At the r2SCAN+rVV10 with HSE06 band edges level, interstitial Ti in TiS2 (space group R-3m) (remark: further charges may be stable) shows a (3+/4+) defect level above the top of the valence band of 0.59 eV, a (3+/4+) defect level below the bottom of the conduction band of 0.06 eV, a (2+/3+) defect level above the top of the valence band of 0.62 eV, a (2+/3+) defect level below the bottom of the conduction band of 0.04 eV, a (+/2+) defect level above the top of the valence band of 0.64 eV and a (+/2+) defect level below the bottom of the conduction band of 0.02 eV.